Simulation summary

Q: What does RPBE give for the Σ3 (112) symmetric tilt grain boundary about the [1-10] axis in CsCl-type NiAl, with Mg substituting for Al (GB solute coverage = 1.24 atoms nm⁻²) (remark: not checked against measurements)?
A: The lowest segregation energy relative to the same kind of site in bulk NiAl (negative if bound) is -0.08 eV.